compound	space group	functional	remark	TO phonon wavenumber at the Brillouin zone centre [cm^-1]	measured
zinc-blende ZnS	-	MS2	-	276	zone-centre TO phonon = 274 cm⁻¹ (cubic, 300 K)
monoclinic bismuth molybdenum oxide (Bi2Mo2O9)	P2_1/c, #14	PBE+D3	D3 may have made this false; the highest polar mode's	897	-
orthorhombic terbium manganite	Pnma, #62	PBE	the highest polar mode's	551	-
orthorhombic antimony sulfide	-	r²SCAN+D4	the highest polar mode's	346	-
rock-salt strontium oxide	-	r²SCAN+D3	-	221	zone-centre TO phonon = 227 cm⁻¹
zircon-type lutetium orthovanadate	-	PBE+U	the highest polar mode's	793	-
fluorite CdF2	Fm-3m	RPBE	-	168	zone-centre TO phonon = 209 cm⁻¹ (fluorite, 298 K)
cubic ytterbium telluride	Fm-3m, #225	r²SCAN0	-	106	zone-centre TO phonon = 98 cm⁻¹ (IR)
CdCl2	R-3m	HSE06	the highest polar mode's	207	-
orthorhombic potassium thioantimonate	Cmc2_1, #36	LDA	the highest polar mode's	368	-
monoclinic zinc tungstate	-	r2SCAN	the highest polar mode's	868	-
rock-salt lanthanum monosulfide	-	PBEsol, harmonic, on the crystal relaxed again in that	-	268	-
magnesium oxide	-	HSE06+D3	-	428	zone-centre TO phonon = 400 cm⁻¹ (NaCl type, infrared reflectivity oscillator fit)
pyrophanite (MnTiO3)	R-3	r²SCAN+D3	D3 may have made this false; the highest polar mode's	667	-
antifluorite magnesium silicide	-	PBE+D3	-	294	zone-centre TO phonon = 267 cm⁻¹ (fluorite, infrared-active F1u mode)
potassium chloride	-	vdW-DF3-opt2	-	152	zone-centre TO phonon = 143.3 cm⁻¹